Compound  Space group  System  Functional  Remark  Result
an interstitial H2 molecule in amorphous In-Ga-Zn oxide (In:Ga:Zn = 2:3:1)  -  mean over sites beside voids, Fermi level at the conduction band minimum, against H2 gas  r2SCAN  a learned potential made the glass; not checked against measurements  energy of formation at charge 0 with H2 remaining intact 0.16 eV
Ir  Fm-3m  I migration by the interstitial mechanism, on the way I takes a site of Ir and pushes that atom out, at the highest saddle for diffusion in three dimensions, I next to 4 Ir, host Ir displaced off the lattice sites  r2SCAN  rough, from a coarse k-mesh  Ω_rel 37.7 Å³
gas-phase dissociative ionization e⁻ + SiH(OEt) → Si(OEt) + H⁺ + 2 e⁻  -  -  PBE0-D3(BJ)//ωB97X-D3(BJ)  not checked against measurements  minimum energy thermochemically required for the reaction at 0 K 16.65 eV
AlIr  Pm-3m, no. 221  substrate-free layer, 0.75 nm thick, parallel to the (100) plane, 5-layer slab, Al-terminated on both sides  r2SCAN  not checked against measurements; magnetic here, unlike the bulk, perhaps spuriously  excess energy with respect to bulk at 0 K with metallic aluminum as the reference for surplus atoms 0.365 eV per atom; E_excess/A_nominal at 0 K (surplus atoms vs. metallic Al) 1.63 J/m²